Computed values

Calculations on a Mo atom (in C12H31MoN4; bonded to 4 N, and to O of the surface) of reacted Mo(NtBu)2(NMe2)2 (turned into C12H31MoN4 (with H from the slab, on O)) on amorphous Al2O3 with 7.2 OH per nm² (coverage 0.45 per nm²) with r2SCAN ΔSCF on r2SCAN+rVV10 geometries (remark: not checked against measurements; one small patch, and a learned potential made the glass; the surface is metastable, as it has a lower form; other products may be lower; less sure for a transition metal in a compound) yield a core-level Mo 3d5/2 binding-energy shift (relative to Mo bonded to 4 N in gaseous Mo(NtBu)2(NMe2)2) of 0.80 eV, an initial-state part of the Mo 3d5/2 shift (relative to Mo bonded to 4 N in gaseous Mo(NtBu)2(NMe2)2) of 1.38 eV and a final-state (screening) part of the Mo 3d5/2 shift (relative to Mo bonded to 4 N in gaseous Mo(NtBu)2(NMe2)2) of -0.58 eV. With r²SCAN, we obtain for CdTe (F-43m) at a substitutional Br doping level of 9.0×10²⁰ cm⁻³ (Te-site dopant fraction x = 6.25%) (periodic array of neutral dopants, at the undoped r2SCAN+rVV10 lattice, site symmetry -43m) (remark: not checked against measurements) an average distance from Br to its nearest neighbors of 2.898 Å, a deviation of the bromine position from the ideal site of 0.00 Å and a ⟨d_NN⟩ of the replaced atom in the pure host of 2.822 Å. Calculations on the dissociation of adsorbed CH3OH into adsorbed CH3O and H on the Hf/N-terminated HfN(100) surface with harmonic transition-state theory on optB88-vdW//rev-vdW-DF2 (remark: the same calculation in rev-vdW-DF2 missed its lab check on barriers) yield a log10(k_1/s⁻¹), forward step, T = 200 °C of 10.1, a log10(k_1/s⁻¹), forward step, T = 300 °C of 10.5, a log10(k_1/s⁻¹), forward step, T = 400 °C of 10.8, a common logarithm of the rate constant of the back reaction in s⁻¹ per site, at 300 °C and unit coverages of -5.3 and a log10 of the reactive uptake coefficient per gas-surface collision at T = 300 °C of 0.0. Calculations on a Ga atom (with a share of the trapped electrons; neighbours O at 1.88, 1.88 and 1.96 Å; nearest metal Zn at 2.37 Å; 1.71 Å from the defect) at an O vacancy (charge 0; the missing O was bonded to 1 Ga and 3 Zn; nearest metals Zn at 1.4 Å, Ga at 1.7 Å, Zn at 2.5 Å, Zn at 2.7 Å and Zn at 2.8 Å) in amorphous Ga-Zn oxide (Ga:Zn = 1:2) with LAK ΔSCF on r2SCAN geometries (remark: not checked against measurements; a learned potential made the glass) yield a Ga 2p chemical shift in binding energy, referenced to the average of all Ga sites in the defect-free film of -0.60 eV. With rev-vdW-DF2//r2SCAN+rVV10, we obtain for the reaction H2O(g) → O(surface) + H2(g) on Cl-terminated Ge(100)-(2×1) (one Cl on each dimer atom) after adsorption of 12.5 O per nm² (1.28 nm² cell) (remark: r2SCAN+rVV10 missed its lab check on metals; a rebuilt layer, which a real surface needn't reach) a mean energy of reaction for building up this coverage from zero of 0.04 eV. With RPBE//rev-vdW-DF2, we obtain for CH3O adsorbed on Rh(211) precovered with 1.7 hfac per nm² (1.78 nm² cell, hfac: hexafluoroacetylacetonate) (remark: the same calculation in rev-vdW-DF2 missed its lab check on clean surfaces; the layer has a lower arrangement that the search missed; the search may have missed a lower arrangement of the layer) a formation energy referenced to gas-phase CH4, H2O and H2 of 1.07 eV. Calculations on the recoil ejection of Al(NH2) from the surface of AlN (10-10) bearing one NH2 on every topmost Al atom and one H on every topmost N atom (kick along the outward normal to the group Al(NH2) as a whole, which has 3 Al-N bonds to the surface and whose Al lies 2.49 Å below the highest atom, 0.93 nm² cell at 0 K, one trajectory after a recoil of 17.25 eV) with r2SCAN molecular dynamics yield an Al(NH2) kinetic energy perpendicular to the surface at 6.17 fs of 15.61 eV, an Al(NH2) kinetic energy perpendicular to the surface at 12.6 fs of 12.47 eV, an Al(NH2) kinetic energy perpendicular to the surface at 19.36 fs of 9.53 eV, an Al(NH2) kinetic energy perpendicular to the surface at 28.2 fs of 6.80 eV, an Al(NH2) kinetic energy perpendicular to the surface at 37.2 fs of 5.11 eV and an Al(NH2) kinetic energy perpendicular to the surface at 49.2 fs of 3.60 eV. Calculations on Mn occupying Ti sites at the (131) twin plane in C54 TiSi2 (2.74 solute atoms per nm², with a the shortest axis and c the longest) with r2SCAN + Landauer transport (remark: this method missed its lab check on pure metals' clean boundaries; the functionals differ widely on the added resistance; what a magnetic solute adds depends strongly on the functional; the functionals differ on the solute's moment; may not be converged) yield a ΔRA relative to the clean boundary of 0.080 fΩ m², a resistance-area product of 2.02 fΩ m², a mean electron reflection probability of 55.7 % and a Landauer conductance per unit area of 0.2761 ×10¹⁵ S/m². With r2SCAN+rVV10, we obtain for polar o-phase (Pca21) ZrO2 containing uncompensated O vacancies at a site concentration of 1.56% (clamped to the polar phase's (001) plane at 0% biaxial strain, in its own lowest orientation, Zr32O63 cell) a crystal volume per cation-sublattice site of 33.84 Å³ and a (σ_xx + σ_yy)/2 with z along the plane normal, tensile positive of 0.0 GPa. Calculations on C-site S (S_C) in zinc-blende carborundum (charge +1, 1 unpaired electron, no free-carrier scattering, 1e20 defects/cm³) with r2SCAN + T-matrix and Boltzmann transport (remark: this method missed its lab check on dopants that give free carriers; the defect's scattering is probably a little low; leaves out scattering by the defect's spin or reorientation; may not be converged in the phonon mesh; sensitive to a small gap between the defect's levels) yield a lattice thermal conductivity at 300 K with defect scattering from force-constant changes only of 344 W/m·K. With r²SCAN, we obtain for Co replacing Si at the 90° Lomer dislocation in Si (elemental silicon) in Fd-3m, no. 227 (Burgers vector 1/2⟨110⟩, line along ⟨110⟩, glide plane (001), core structure: 5/7 ring, one defect per 15.4 Å of line) (remark: not checked against measurements; the crystal between the cell's cores is strongly sheared) an ε(+1/0) − E_VBM in the bulk of 0.19 eV and an ε(0/-1) − E_VBM in the bulk of 0.49 eV. With r²SCAN, we obtain for a Zn atom (bonded to 4 O; 3.69 Å from the defect) at interstitial H (charge +1; as a hydroxyl; nearest metals Zn at 2.4 Å, Zn at 2.5 Å, Zn at 2.6 Å, Zn at 2.6 Å and Ga at 2.8 Å) in amorphous Ga-Zn-O with Ga:Zn = 1:5 (remark: not checked against measurements; a learned potential made the glass; without the cell's charged background, about 0.2 eV higher per unit of positive charge; with the core hole its sign may differ) an initial-state Zn 1s core-level binding energy shift relative to the Zn average in the defect-free film of -0.07 eV and a defect-induced initial-state shift in the Zn 1s binding energy of the same atom of -0.22 eV. With r2SCAN+rVV10//rev-vdW-DF2, we obtain for solid Na(C10H20O5)(hfac) (C10H20O5 has SMILES C1COCCOCCOCCOCCO1) (molecular crystal, space group P-1, 2 formula units per primitive cell, an ordered model of a disordered crystal) (remark: the same calculation in rev-vdW-DF2 missed its lab check on differences between like compounds; melting and decomposition are ignored) a log10 VP (Pa, 25 °C) of -9.3, a log10 VP (Pa, 125 °C) of -2.2, a log10 VP (Pa, 175 °C) of 0.1, a log10 VP (Pa, 225 °C) of 1.9 and a sublimation temperature T_sub at a vapour pressure of 1 mmHg of 503 K. With r²SCAN, we obtain for the C-Ga pair (C_O–Ga_Zr) in monoclinic zirconium(IV) oxide (charge +3, on the O site with 3 Zr at 2.05 to 2.16 Å) (remark: such values missed their lab check) an O 1s binding energy shift relative to defect-free bulk in the initial-state approximation (single atom 5.2 Å from the defect centre) of 0.83 eV. With r2SCAN with HSE06 band edges, we obtain for S-site P (P_S) in ordered ZnSe0.25S0.75 in P-43m, no. 215 (an ordered alloy) (remark: this method missed its lab check) a most positive stable charge state of 1 e and a lowest thermodynamically stable charge state of -1 e. With DLPNO-CCSD(T)/CBS//B3LYP-D4 plus ωB97M-V/SMD solvation, we obtain for the aqueous cleavage of the Si-N bond of SiH3-NHSiH3 (a cluster model of hydrogen-rich nitride or polysilazane) by F⁻ (3 further explicit waters, etchant at 1 mol/L, associative path) (remark: this method missed its lab check; the change with temperature is unreliable; rough, as its top isn't a saddle; ωB97M-V's Si-N barriers are far below those from measured etch rates) a common logarithm of the transition-state theory (TST) rate per bond per second in 1 molar etchant at 80 °C of -0.5. With binary-encounter-Bethe (BEB) theory on Hartree-Fock orbitals with an ωB97M-V threshold, we obtain for gaseous GaH3(AsH3) (name: (arsine)trihydridogallium) (remark: this method missed its lab check) a maximum of the total ionization cross section σ_ion(E) for electron collisions of 9.48 Å². With PBEsol, we obtain for the band of the bend of OH bonded to two Hf (the higher in wavenumber of 2 such; 2 modes per cell) at the reacting site after the step O-H* + MoOCl4 → O-MoOCl3* + HCl on hydroxylated monoclinic HfO2(-111) slab carrying 2.3 bridging and 2.3 terminal OH groups per square nanometer (1.3 nm² cell) (remark: not checked against measurements; other bonds also changed, which the equation doesn't show; the product may have lower forms) an absolute IR intensity A per cell (E-field perpendicular to the surface) of 8.4 km/mol. With rev-vdW-DF2, we obtain for the reaction MoH2Cp2* → MoH2(Cp)* + (Cp)* on Mo(321) precovered with 6.6 CO per nm² (1.67 nm² cell) (remark: the barrier may be too high, as the path starts above the reactants' lowest state) a length of the breaking Mo-C bond in the transition state of 2.73 Å, an imaginary frequency of the transition state (magnitude, rigid slab) of 72 1/cm, a net Bader charge of the adsorbate at the transition state of -1.16 e and a change in forward activation energy on including zero-point energy of 0.00 eV. Calculations on Si–Ge bond cleavage in SiH2(GeH3)-GeH3 (a cluster model of SiGe) by aqueous F⁻ in the presence of NH4⁺ (3 further explicit waters, etchant at 1 mol/L, its parts already together, associative path) with PBE0-D3(BJ)/SMD//B3LYP-D4 (remark: this method missed its lab check) yield a relative Gibbs energy of the pre-reactive complex (25 °C, separated reactants as zero) of 24.0 kJ/mol, a relative Gibbs energy of TS1 (Si-F formation, 25 °C, separated reactants taken as zero) of 71.1 kJ/mol, a ΔG of the first intermediate (adduct) vs. separated reactants at 25 °C of 53.0 kJ/mol, a relative free energy of the bond-cleaved second intermediate bearing a new group on its center (25 °C, sum of isolated reactants set to zero) of 78.9 kJ/mol, a Gibbs energy at 25 °C of the third reaction intermediate (bond broken, new group bonded to the center) minus that of the separated reactants of 85.9 kJ/mol and a G(TS4) − G(separated reactants) for H transfer at 25 °C of 95.9 kJ/mol. Calculations on an N atom (bonded to 2 C and Hf, and to Ga of the surface) of intact adsorbed Hf(NEtMe)4 on amorphous InGaZnO4 with a surface OH density of 6.9 nm⁻² (coverage 0.43 per nm²) with HSE06 ΔSCF on r2SCAN+rVV10 geometries (remark: its lab check passed, but had no case like this; one small patch, and a learned potential made the glass; the surface is metastable, as it has a lower form; at best metastable, as a reacted form is lower) yield an E_B(N 1s) (adsorbate-free surface E_vac = 0, calibrated to one experimental line) of 403.41 eV. With transition-state theory on r2SCAN+rVV10 with PBEsol's prefactor, we obtain for one Au adatom at the A step of Hf(0001), the step with a square microfacet (remark: this method missed its lab check on barriers; the slab's magnetism may be an artefact; the prefactor is assumed, and may be tenfold off) a push-out rate per path for descending the step at 25 °C of 0.00021 s⁻¹, a push-out rate per path for descending the step at 100 °C of 0.31 s⁻¹, a push-out rate per path for descending the step at 250 °C of 1300 s⁻¹ and a push-out rate per path for descending the step at 400 °C of 140000 s⁻¹. With rev-vdW-DF2, we obtain for an ordered monolayer of the amine C6H7N (R-NH2 → RNH2*, R = phenyl) on bare Re(0001) (4.36 molecules per nm², 2 per cell) (remark: not every molecule is bonded to the surface) a mean number of adsorbate–substrate bonds of 0.5 per molecule and a bond distance between the adsorbate N and the surface Re of 2.30 Å. With PBEsol on HSE06 geometries, we obtain for the Li-Mg pair (Li_Ga–Mg_Ga) in wurtzite gallium mononitride (charge -1, spin 1, about Cs symmetry, nucleus: Ga with 4 N at 1.92 to 1.96 Å, 1.92 Å from the atom with the most spin, mean of 2 alike) an e²qQ/h for ⁶⁹Ga of 10.6 MHz and a site spin magnetisation (Voronoi-cell integration) of -0.001 electrons.